First-principles data

Within r2SCAN ΔSCF on r2SCAN+rVV10 geometries, a C atom (in a molecule with no bond to the surface; bonded to 2 H, C and P) of intact adsorbed BuPO3H2 on amorphous SiO2 with 4.1 Si-CH3 per nm² (coverage 0.69 per nm²) (remark: its lab check passed, but had no case like this; one small patch, and a learned potential made the glass) is found to have a C 1s BE (vs. E_vac of the adsorbate-free surface, one-point calibration to experiment) of 289.77 eV.

A C atom (bonded to 3 H and C; C-C 1.51 Å) of intact adsorbed acetylacetone (enol) on bare Ir(111) (coverage 0.98 per nm²) was studied in RPBE ΔSCF on r2SCAN+rVV10 geometries (remark: its lab check passed, but had no case like this), where its C 1s BE (vs. E_F, one-point calibration to experiment) equals 284.16 eV.

A C atom (bonded to H and 2 N, and to 2 Mo of the surface) of intact adsorbed 1,2,4-triazole on bare Mo(110) (coverage 0.89 per nm²) was studied in r2SCAN ΔSCF on r2SCAN+rVV10 geometries (remark: its lab check passed, but had no case like this), where its C 1s BE (vs. E_F, one-point calibration to experiment) equals 285.81 eV.

A C atom (bonded to 2 H, O and C) of intact adsorbed EtOH on Ru(0001), with a quarter layer of O in hcp hollows (2×2) (coverage 0.99 per nm²) was studied in RPBE ΔSCF on r2SCAN+rVV10 geometries, where its C 1s BE (vs. E_F, one-point calibration to experiment) equals 286.40 eV.

A C atom (in C7H18NSi, which has no bond to the surface; bonded to 2 H, N and C; one of 2 alike) of reacted trimethyl(pyrrolidino)silane (turned into C7H18NSi (with H from the slab, with no bond to the surface)) on O-terminated TiN(111) (1 ML of O on the sites of the next N layer, with H on one third of the O atoms) (1.08 nm⁻² coverage) was studied in RPBE ΔSCF on r2SCAN+rVV10 geometries (remark: its lab check passed, but had no case like this; an idealized termination; other products may be lower; the hole is probably overscreened in this small cell; a charge-transfer final state, so the main line may lie higher), where its C 1s BE (vs. E_F, one-point calibration to experiment) equals 287.43 eV.

A C atom (bonded to 2 H and 2 C; one of 2 alike) of intact adsorbed trimethyl(pyrrolidino)silane on hydroxylated m-HfO2(-111) slab with 2.3 singly coordinated and 2.3 bridge-bonded OH groups per nm² of surface (0.76 nm⁻² coverage) was studied in PBEsol ΔSCF on r2SCAN+rVV10 geometries (remark: its lab check passed, but had no case like this), where its C 1s BE (vs. E_vac of the adsorbate-free surface, one-point calibration to experiment) equals 290.02 eV.

A C atom (in C4F5; bonded to 2 F and C; 2.6 Å above the adsorbate-free surface's top heavy atom) of reacted hexafluorobutadiene (split into C4F5 (on Si) and F (on Si)) on Si(100)-(2×1) with the dangling bond of every dimer atom saturated by one H (0.85 nm⁻² coverage) was studied in r2SCAN ΔSCF on r2SCAN+rVV10 geometries (remark: its lab check passed, but had no case like this; other products may be lower; less sure, as electrons probably drifted into a level that the hole pulls down), where its C 1s BE (vs. E_vac of the adsorbate-free surface, one-point calibration to experiment) equals 293.72 eV.

Within HSE06 ΔSCF on r2SCAN+rVV10 geometries, a C atom (in C8H25HfN4; bonded to 3 H and N; C-N 1.48 Å; one of 2 alike) of reacted Hf(NMe2)4 (turned into C8H25HfN4 (with H from the slab, on O)) on β-Si3N4(0001) (6.0 OH/nm², 6.0 NH/nm²) (0.67 nm⁻² coverage) (remark: its lab check passed, but had no case like this; the surface is metastable, as it has a lower form; other products may be lower) is found to have a C 1s BE (vs. E_vac of the adsorbate-free surface, one-point calibration to experiment) of 291.47 eV.